{"formula": "amorphous In-Ga-Zn oxide (In:Ga:Zn = 3:2:1)", "case": "Ga atom (neighbours O at 1.85, 1.87, 1.99 and 2.26 Å; H at 1.57 Å; nearest metal Ga at 3.12 Å; 1.57 Å from the defect) at an O vacancy holding one H (charge -1; as H on metal; the missing O was bonded to 1 In, 2 Ga and 1 Zn; nearest metals Ga at 1.8 Å, Ga at 2.2 Å, In at 2.5 Å, Ga at 3.0 Å and Zn at 3.2 Å)", "xc": "LAK ΔSCF on r2SCAN geometries", "remark": "not checked against measurements; a learned potential made the glass; it may ionize in a larger cell; metals trap two of the electrons, and in HSE06 such forms are almost never as stable as charge +1; includes a lasting rearrangement of the glass; without the cell's charged background, about 0.2 eV higher per unit of positive charge", "ΔBE(Ga 2p) relative to the Ga mean in the defect-free film [eV]": -0.03}
{"formula": "near-interface Ga vacancy, SiO2 on (1-100) GaN", "case": "6.3 Å into the GaN from interface 1, at a site bonded to 4 N", "xc": "DFT-r2SCAN", "remark": "one site in one model; a broken-symmetry spin state; the same calculation in HSE06 missed its lab check", "effective correlation energy U_eff at charge state 0 [eV]": 0.94}
{"formula": "aqueous cleavage of the Ge-O bond of Ge(GeH3)(OH)2-OGeH3 (a cluster model of germanium's native oxide) by water", "case": "3 further explicit waters, in pure water, associative path", "xc": "r2SCAN-D4/SMD//B3LYP-D4", "remark": "this method missed its lab check; in ωB97M-V/SMD it lies below a neighboring minimum, so is no barrier from that side", "G_rel(TS2) at 25 °C (Ge–O bond rupture, isolated reactants = 0) [kJ/mol]": 37.1}
{"formula": "hydroxylated MgO(111), with 13.1 bridging OH per nm²", "case": "band of the Hf-O stretch of O bonded to Hf and three Mg (mixed with the Mg-O stretch of O bonded to Hf and three Mg; skeletal bend at Mg bonded to six O; one mode per cell) at the reacting site after the step O-H* + HfCl4 → O-HfCl3* + HCl, 0.9 nm² cell", "xc": "DFT-PBEsol", "remark": "such values missed their lab check in r2SCAN+rVV10; the product may have lower forms", "ω_harm [cm-1]": 705}